At the RPBE//rev-vdW-DF2 level, the elementary step CH2C(C)CH* + * → CH2CC* + CH* on Ru(0001) shows an activation barrier from the adsorbed reactant of 0.66 eV.

At the rev-vdW-DF2 level, formation of cyclo[CH2CH2CH2CH2CH]* and H* from cyclo[CH2CH2CH2CH2CH2]* on the RhAl(110) facet with Al/Rh termination (remark: this method missed its lab check) shows an activation barrier from the adsorbed reactant of 0.88 eV and an energy of the transition state relative to the gas-phase reactant of 0.29 eV.

According to RPBE//rev-vdW-DF2, Al(CH3)3F* → Al(CH3)2F* + CH3* on Al-terminated Al3Ta(110) has an activation barrier from the adsorbed reactant of 0.28 eV.

According to optB88-vdW//rev-vdW-DF2, SiC(ads) → C(ads) + Si(ads) on Rh(111) (remark: the same calculation in rev-vdW-DF2 missed its lab check) has an activation barrier from the adsorbed reactant of 0.20 eV.

According to optB88-vdW//rev-vdW-DF2, the reaction cyclo[C(CH2CH3)(SiCl)CHCHCHCH]* → cyclo[C(CH2CH3)(Si)CHCHCHCH]* + Cl* on Ni/Si-terminated NiSi(010) (axes b < a < c) (remark: the same calculation in rev-vdW-DF2 missed its lab check) has an activation barrier from the adsorbed reactant of 0.33 eV.

At the r2SCAN+rVV10//rev-vdW-DF2 level, the reaction AlFI2* → AlI2* + F* on Al-terminated Al3Ti(110) (remark: the same calculation in rev-vdW-DF2 missed its lab check) shows an activation barrier from the adsorbed reactant of 0.62 eV and an energy of the transition state relative to the gas-phase reactant of -1.93 eV.

According to r2SCAN+rVV10//rev-vdW-DF2, the I-transfer step from adsorbed SiH3I to the Cu(111) surface, SiH3I* → SiH3* + I* (remark: the same calculation in rev-vdW-DF2 missed its lab check) has an activation barrier from the adsorbed reactant of 0.04 eV and an energy of the transition state relative to the gas-phase reactant of -1.07 eV.

At the rev-vdW-DF2 level, the reaction Al(C2H5)Cl2* → Al(C2H5)Cl* + Cl* on Al-terminated γ-TiAl(110) (remark: this method missed its lab check) shows an activation barrier from the adsorbed reactant of 0.20 eV and an energy of the transition state relative to the gas-phase reactant of -1.60 eV.